1. the gas-phase ion-pair formation e⁻ + COS → CO⁺ + S⁻ + e⁻: r2SCAN-D4//ωB97X-D3(BJ) (remark: not checked against measurements) thermochemical threshold energy at 0 K 15.35 eV
2. dissociative ionization of gaseous TiCl3Br into TiCl3 + Br⁺ + 2 e⁻ by electron impact: B2GP-PLYP-D3(BJ)//ωB97X-D3(BJ) (remark: not checked against measurements) thermochemical threshold energy at 0 K 15.09 eV
3. gas-phase dissociative ionization e⁻ + BMeF → BF + CH3⁺ + 2 e⁻: B2GP-PLYP-D3(BJ)//ωB97X-D3(BJ) (remark: not checked against measurements) thermochemical threshold energy at 0 K 11.94 eV
4. gas-phase dissociative ionization e⁻ + HfCpCl3 → HfCl3 + Cp⁺ + 2 e⁻: r2SCAN-D4//ωB97X-D3(BJ) (remark: not checked against measurements) thermochemical threshold energy at 0 K 12.50 eV
5. gas-phase ion-pair formation e⁻ + AlMe2(OEt) → AlMe(OEt)⁺ + CH3⁻ + e⁻: CCSD(T)//ωB97X-D3(BJ) (remark: not checked against measurements) thermochemical threshold energy at 0 K 9.79 eV
6. reaction H2Se(g) + e⁻ → SeH⁺(g) + H⁻(g) + e⁻: r2SCAN-D4//ωB97X-D3(BJ) (remark: not checked against measurements) thermochemical threshold energy at 0 K 12.41 eV
7. the gas-phase dissociative ionization e⁻ + CF3CHFCHF2 → CF3CHFCHF + F⁺ + 2 e⁻, parent molecule: 1,1,1,2,3,3-hexafluoropropane: CCSD(T)//ωB97X-D3(BJ) thermochemical threshold energy at 0 K 22.32 eV
8. gas-phase dissociative electron attachment e⁻ + ZnCpMe → ZnCp + CH3⁻: r2SCAN-D4//ωB97X-D3(BJ) (remark: not checked against measurements) thermochemical threshold energy at 0 K 2.98 eV
9. reaction CoOF(g) + e⁻ → CoO⁺(g) + F⁻(g) + e⁻: PBE0-D3(BJ)//ωB97X-D3(BJ) (remark: not checked against measurements) thermochemical threshold energy at 0 K 10.38 eV
10. the gas-phase dissociative ionization e⁻ + SrI → Sr⁺ + I + 2 e⁻: B2GP-PLYP-D3(BJ)//ωB97X-D3(BJ) (remark: not checked against measurements; the neutral has a lower form) thermochemical threshold energy at 0 K 8.71 eV
11. dissociative ionization of gaseous CClBr3 into CBr3 + Cl⁺ + 2 e⁻ by electron impact: CCSD(T)//ωB97X-D3(BJ) thermochemical threshold energy at 0 K 15.79 eV
12. the gas-phase ion-pair formation e⁻ + Hnacnac → CH3NHC(CH2)CHC(CH3)NCH3⁺ (rearranged) + H⁻ + e⁻, parent molecule: N,N'-dimethyl-2,4-pentanediimine (enamine): PBE0-D3(BJ)//ωB97X-D3(BJ) (remark: not checked against measurements) thermochemical threshold energy at 0 K 9.70 eV
13. negative-ion formation pathway Y(SH) + e⁻ → SH⁻ + Y in the gas phase: CCSD(T)//ωB97X-D3(BJ) (remark: not checked against measurements; an atom's spin-orbit lowering may be too small) thermochemical threshold energy at 0 K 1.69 eV
14. the gas-phase ion-pair formation e⁻ + 1,4-C6H4(NH2)2 → C6H7N2⁺ (SMILES [NH]c1ccc(N)cc1) + H⁻ + e⁻, parent molecule: 1,4-diaminobenzene: B2GP-PLYP-D3(BJ)//ωB97X-D3(BJ) (remark: not checked against measurements) thermochemical threshold energy at 0 K 9.70 eV
15. the gas-phase dissociative electron attachment e⁻ + CuHF → CuH + F⁻: ωB97M-V//ωB97X-D3(BJ) (remark: not checked against measurements) thermochemical threshold energy at 0 K 0.01 eV
16. the gas-phase dissociative electron attachment e⁻ + MoCl(PMe3) → Mo(PMe3)⁻ + Cl: r2SCAN-D4//ωB97X-D3(BJ) (remark: not checked against measurements) thermochemical threshold energy at 0 K 4.97 eV
17. ionizing electron–GeH2(OH)2 collision in the gas phase that yields the GeH2(OH) cation, a neutral OH fragment and 2 free electrons: ωB97M-V//ωB97X-D3(BJ) (remark: not checked against measurements) thermochemical threshold energy at 0 K 11.89 eV
18. the gas-phase dissociative electron attachment e⁻ + MoSF2 → MoF2 + S⁻: B2GP-PLYP-D3(BJ)//ωB97X-D3(BJ) (remark: not checked against measurements; spin-contaminated) thermochemical threshold energy at 0 K 2.68 eV
19. gas-phase DI channel e⁻ + CuF2 → 2e⁻ + CuF⁺ + F: ωB97M-V//ωB97X-D3(BJ) (remark: not checked against measurements) thermochemical threshold energy at 0 K 14.11 eV
20. the gas-phase dissociative electron attachment e⁻ + NbMe5 → NbMe4 + CH3⁻: PBE0-D3(BJ)//ωB97X-D3(BJ) (remark: not checked against measurements) thermochemical threshold energy at 0 K 1.92 eV
21. gas-phase dissociative electron attachment e⁻ + Zr(MeCp)Me → Zr(MeCp)⁻ + CH3: r2SCAN-D4//ωB97X-D3(BJ) (remark: not checked against measurements) thermochemical threshold energy at 0 K 2.21 eV
22. the gas-phase dissociative electron attachment e⁻ + GaH(OEt) → GaH⁻ + OEt: r2SCAN-D4//ωB97X-D3(BJ) (remark: not checked against measurements; a structure keeps a stray imaginary mode) thermochemical threshold energy at 0 K 2.08 eV
23. dissociative ionization of gaseous Ir(C2H4) by electron impact yielding Ir⁺ + C2H4 + 2 e⁻: CCSD(T)//ωB97X-D3(BJ) (remark: not checked against measurements; a large triples correction; a ground state's spin is unsure) thermochemical threshold energy at 0 K 10.70 eV
24. reaction Re(O)H(g) + e⁻ → ReH⁺(g) + O⁻(g) + e⁻: CCSD(T)//ωB97X-D3(BJ) (remark: not checked against measurements; some of this molecule's thresholds have a large triples correction; includes a large, rough spin-orbit shift; a ground state's spin is unsure) thermochemical threshold energy at 0 K 12.32 eV
25. gas-phase ion-pair formation e⁻ + RhCp(NCMe) → RhCp⁻ + MeCN⁺ + e⁻, NCMe: acetonitrile: PBE0-D3(BJ)//ωB97X-D3(BJ) (remark: not checked against measurements) thermochemical threshold energy at 0 K 12.32 eV
26. gas-phase dissociative electron attachment e⁻ + HfMe(NMe2) → HfMe⁻ + NMe2: CCSD(T)//ωB97X-D3(BJ) (remark: not checked against measurements; the spin-orbit correction may lower a closed shell slightly too much) thermochemical threshold energy at 0 K 3.99 eV
27. dissociative electron attachment to gas-phase PtOBr2 yielding O⁻ and PtBr2: ωB97M-V//ωB97X-D3(BJ) (remark: not checked against measurements; a ground state's spin is unsure) thermochemical threshold energy at 0 K 0.92 eV
28. the gas-phase dissociative electron attachment e⁻ + Se(SiMe3)F → Se(SiMe3)⁻ + F: r2SCAN-D4//ωB97X-D3(BJ) (remark: not checked against measurements) thermochemical threshold energy at 0 K 0.88 eV
29. the gas-phase dissociative electron attachment e⁻ + IrClBr → IrBr⁻ + Cl: CCSD(T)//ωB97X-D3(BJ) (remark: not checked against measurements; a ground state's spin is unsure) thermochemical threshold energy at 0 K 1.86 eV
30. gas-phase ion-pair formation e⁻ + ZnCl2(py) → ZnCl(py)⁺ + Cl⁻ + e⁻, py: pyridine: ωB97M-V//ωB97X-D3(BJ) (remark: not checked against measurements) thermochemical threshold energy at 0 K 6.76 eV
31. the gas-phase dissociative ionization e⁻ + MoCp2(OH) → MoCp2 + OH⁺ + 2 e⁻: r2SCAN-D4//ωB97X-D3(BJ) (remark: not checked against measurements) thermochemical threshold energy at 0 K 16.18 eV
32. the gas-phase dissociative electron attachment e⁻ + SiH2(nPr) → SiH2⁻ + nPr: r2SCAN-D4//ωB97X-D3(BJ) (remark: not checked against measurements) thermochemical threshold energy at 0 K 1.37 eV